[HSE06-D3(BJ)//r2SCAN+rVV10] Ge(100)-(2×1):Cl with one Cl on each dimer atom, etch step (*Ge)2GeCl2 + HCl(g) → (*Ge)GeCl3 + *GeH (HCl breaking the Ge-Ge back bond; once the site has reacted with 1 HCl), 1.28 nm² cell (remark: r2SCAN+rVV10 missed its lab check on barriers; includes the strain of a crowded layer): reaction barrier with respect to the adsorbed reactant = 1.65 eV, transition state energy with respect to the separated reactants = 1.45 eV, reverse barrier = 1.52 eV, overall activation energy, taken as the largest climb from any state to a later one = 1.65 eV
[r2SCAN with spin–orbit coupling] Hf5CuPb3 [P6_3/mcm, hexagonal], r2SCAN structure: ballistic conductance per unit area across the (0001) plane = 0.576 ×10¹⁵ S/m², ballistic conductance per unit area across the (10-10) plane = 0.192 ×10¹⁵ S/m², ballistic conductance per unit area across the (11-20) plane = 0.191 ×10¹⁵ S/m², ballistic conductance per unit area across the (10-11) plane = 0.475 ×10¹⁵ S/m²
[HSE06 on r2SCAN geometries] amorphous InGaZnO4 quenched at 270 K/ps, Ga atom (neighbours O at 1.83, 1.85, 1.85 and 1.86 Å; nearest metal Zn at 3.13 Å; 3.06 Å from the defect) at interstitial H (charge 0; as H on metal; nearest metals Zn at 1.7 Å, In at 2.1 Å, Ga at 2.7 Å, Zn at 2.8 Å and Ga at 3.0 Å) (remark: a learned potential made the glass; the structure isn't a minimum in HSE06; this method's Ga and In couplings were 30 to 70% too small in two measured radicals; the isotropic part lacks core polarization; this form is never the stable one in HSE06): ⁶⁹Ga isotropic hyperfine coupling constant = -24.9 MHz, gallium-69 principal hyperfine value of least magnitude = -24.3 MHz, ⁶⁹Ga hyperfine principal value (intermediate in magnitude) = -25.0 MHz, principal value of A(⁶⁹Ga) with the largest magnitude = -25.5 MHz
[LAK on r2SCAN geometries] amorphous indium gallium zinc oxide with an atomic ratio of In:Ga:Zn = 2:2:1, O atom (bonded to 3 Ga; 3.20 Å from the defect) at interstitial H (charge +1; as a hydroxyl; nearest metals Zn at 2.3 Å, Zn at 2.5 Å, In at 2.7 Å, Ga at 2.9 Å and Ga at 3.0 Å) (remark: such values missed their lab check; a learned potential made the glass; includes a lasting rearrangement of the glass): ¹⁷O NMR quadrupolar coupling parameter C_Q = 4.76 MHz
[HSE06] α-quartz SiO2 [P3221], Zr on Si's site next to a vacancy of Si, charge -1, spin 1/2, about C1 symmetry: net spin magnetization summed over all O sites = 1.00 electrons, net spin magnetization summed over all Si sites = 0.01 electrons, net spin magnetization summed over all Zr sites = 0.00 electrons
[harmonic transition-state theory on RPBE//rev-vdW-DF2] the reaction Co(tmeda)Cl* → CoCl* + tmeda* on Al/Co-terminated CoAl(110), tmeda: tetramethylethylenediamine (remark: the program warned about an electronic state; only an estimate, as no saddle converged): log10(k_rev/s⁻¹) at 300 °C, per site at unit coverages = 8.9
[HSE06 ΔSCF on r2SCAN+rVV10 geometries] β-Si3N4 (10-10) surface without adsorbates, surface N atom (bonded to 3 Si, and to Hf of the adsorbate; 0.3 Å below the adsorbate-free surface's top heavy atom) beside reacted HfCl4 (split into Cl2Hf (on N and Si) and 2 × Cl (on Si)), coverage 0.76 per nm² (remark: its lab check passed, but had no case like this; other products may be lower): N 1s core ionization energy (relative to the vacuum level of the surface with no adsorbate, calibrated using one experimental peak) = 404.65 eV, N 1s BE shift from the substrate signal = 1.07 eV
[rev-vdW-DF2] decomposition of adsorbed RuCl2(CO)2 to adsorbed RuCl2(CO) and adsorbed CO on Ru(0001) with 5.9 preadsorbed Cl atoms per nm², 1.02 nm² cell (remark: this method puts whole depositions too far uphill; an adsorbed state may be short-lived): energy change of the surface reaction, each species adsorbed on its own = -0.39 eV